DFT results

* Mo(110) (clean), band of the in-plane vibration of H bonded to three Mo (mixed with the up-and-down vibration of H bonded to three Mo; the higher in wavenumber of 2 such; one mode per cell) at the reacting site before the step F* + H* → HF (earlier: HF dissociates at a bond to H), 1.1 nm² cell: r2SCAN+rVV10 proportion of the band due to the named motion 73 %
* a-Si₃N₄ with an areal density of 4.3 per nm² for NH₂ and 4.3 per nm² for NH, reaction [C2H3O2]* + Ru(acac)3 → acac* + [C2H3O2]Ru(acac)2 (Ru(acac)3 = tris(acetylacetonato)ruthenium) at a full inhibitor layer of acetic acid (bound by AcOH + NH2* → C2H3O2* + NH3; 4.3 per nm²), 1.16 nm² cell, gas at 10 Pa: transition-state theory on optB88-vdW//r2SCAN+rVV10 (remark: not checked against measurements; crowded by its periodic images; from a constrained structure, not a true saddle; its edge-sharing tetrahedra may be unusually reactive; one patch of a glass that a learned potential made; the final products' energy is unknown; the slab has a lower form; with estimated vibrations) log10 of net reaction events per site per second at 150 °C, disregarding competing reactions -38.7, log10 of net reaction events per site per second at 250 °C, disregarding competing reactions -32.0, log10 of net reaction events per site per second at 350 °C, disregarding competing reactions -27.5
* diffusion of H along the Σ11 (113)[1-10] symmetric tilt GB in fcc Rh: DFT-r2SCAN (remark: this method missed its lab check) E(substitutional H) − E(most stable H state there) 1.26 eV, E(H_i) − E(most stable H state there) 0.00 eV
* C (Fd-3m), interstitial N, charge +1: DFT-r2SCAN on-site force constant of N along the softest direction 10.1 eV/Å², intermediate principal on-site spring constant k_mid of nitrogen 63.0 eV/Å², on-site force constant of N along the stiffest direction 110 eV/Å²
* tungstenite (tungsten disulphide) (#194), As_W: DFT-HSE06 (remark: this charge state isn't settled) nearest-neighbour As–S distance, charge state -2 2.41 Å, distance of the As atom from the lattice site, charge -2 0.34 Å
* H atom elimination from MoHCl upon gas-phase electron capture to leave the MoCl⁻ anion: B2GP-PLYP-D3(BJ)//ωB97X-D3(BJ) (remark: not checked against measurements; a ground state's spin is unsure) Eth (thermochemical, 0 K) 1.32 eV
* HNEt2 adsorbed on α-cristobalite SiO2(101) with 2.4 OSiMe3 and 2.4 OH per nm², coverage 0.61 per nm², intact: r2SCAN+rVV10 (remark: not checked against measurements; distant slab atoms move, so it may depend on the cell's size; one of several forms of this termination) E_ads (negative for stable adsorption) -0.83 eV
* palladium silicide (#189), 0.2 at.% excess Si: RPBE + transition-state theory with r2SCAN vibrations (remark: the same calculation in r2SCAN missed its lab check on diffusion in compounds; the vibrations may not be converged with the k-points; a lower path may exist; the crystal distorts easily, so it may depend on the cell; may be far off, as the crystal is nearly unstable) common logarithm of the basal-plane net-transport diffusivity (not the tracer value) of silicon in cm²/s at 100 °C -30.4, common logarithm of the basal-plane net-transport diffusivity (not the tracer value) of silicon in cm²/s at 300 °C -20.3, common logarithm of the basal-plane net-transport diffusivity (not the tracer value) of silicon in cm²/s at 400 °C -17.6
* ruthenium metal (#194), in biaxial tension in (0001), equal strains in the plane, free along its normal: DFT-r2SCAN average biaxial true stress at 0.8% equibiaxial strain 5.32 GPa, average biaxial true stress at 2% equibiaxial strain 12.4 GPa, average biaxial true stress at 4% equibiaxial strain 21.9 GPa, average biaxial true stress at 6% equibiaxial strain 28.8 GPa, average biaxial true stress at 8% equibiaxial strain 33.2 GPa, average biaxial true stress at 10% equibiaxial strain 35.7 GPa
* the gas-phase dissociative electron attachment e⁻ + InH(NH2)2 → InH(NH2) + NH2⁻: ωB97M-V//ωB97X-D3(BJ) (remark: not checked against measurements) Eth (thermochemical, 0 K) 2.53 eV
* the 180° domain wall on (21-30) in wurtzite AlN, an IDB* with a kink every 2½ cells, whose step moves those kinks, at +2% biaxial strain across the polar axis: HSE06 on r2SCAN+rVV10 geometries (remark: not checked against measurements; small changes of the gap are unreliable) calculated band gap Eg (of a single domain, on the supercell's k-mesh) 5.20 eV, calculated band gap Eg (with the walls, on the supercell's k-mesh) 5.09 eV, valence band maximum relative to that of a single domain 0.08 eV, change in conduction band minimum from the single-domain value -0.03 eV
* Zn and Hf co-doped wurtzite AlN (16.7% and 16.7% of cation sites, respectively), (0001) film at +1% biaxial strain, one quasi-random Al32Zn8Hf8N48 cell: r2SCAN+rVV10 (remark: not checked against measurements) basal-plane static dielectric constant at fixed strain 9.64, static k value along c at fixed strain 13.45
* the aqueous equilibrium [CaCl(H2O)6]⁺ ⇌ [CaCl(OH)(H2O)5] + H⁺: LC-ωPBE-D3(BJ)/SMD//B3LYP-D4 with no outer waters and a literature proton hydration energy (remark: the same calculation in ωB97M-V/SMD missed its lab check; the method's mean absolute error on like measurements is 4.1 log units) acidity constant pK_a at 25 °C 16.8
* InGaZnO4 (P2/m), Re on Ga's site, with its cations ordered, in its lowest form at each charge: DFT-r2SCAN (remark: not checked against measurements) Ω_rel for q = +4 with EF at the valence-band maximum 23.4 Å3, relaxation volume in charge state +4 with the Fermi level at the conduction band minimum 36.0 Å3, formation energy shift per percent of tensile biaxial (001) strain, q = +4, at EF = EV 71 meV/%, strain derivative of the defect formation energy under uniaxial tension along [100], charge state +4, Fermi level at the VBM -19 meV/%
* H atom elimination from FeH₂(CO) upon gas-phase electron capture to leave the FeH(CO)⁻ anion: ωB97M-V//ωB97X-D3(BJ) (remark: not checked against measurements; a ground state's spin is unsure; spin-contaminated) Eth (thermochemical, 0 K) 1.12 eV
* Pca2_1 Hf₀.₅Zr₀.₅O₂(111) ferroelectric capacitor with V-terminated VN(111) electrodes under short-circuit boundary conditions, 6 cation planes thick, ordered alloy, rock-salt VN strained to fit the film, abrupt single-domain model, polarization counted from cubic fluorite: LDA on r2SCAN+rVV10 geometries (remark: not checked against measurements; the electrode is strained by up to 6.9%; an electrode reconstructed) internal electric field along the film normal (positive along the polarization) -0.7 MV/cm